Simulation summary

crystal, space group, system, functional, remark, result
Ga6P2AsSb3, P3m1, -, rSCAN, doubtful: the cell isn't fully relaxed, mean atomic volume 24.9 A^3/atom
TiIrCuAl5, P3m1, "(0001) biaxial strain, ε = +3%", MVS, -, DOS near EF (about ±0.2 eV) 0.502 states/eV per atom
Fe3Ir, P4/mmm, -, BEEF-vdW, -, bulk modulus 194 GPa
LaZn2GeC, Cmcm, +0.8% biaxial strain in the (001) plane, r2SCAN, -, lattice parameter a 3.982 Å; b 12.26 Å; c-axis lattice parameter 7.248 Å; density 6.652 g/cm³; average nearest-neighbor distance 2.249 Å; smallest first-neighbour distance of carbon 1.970 Å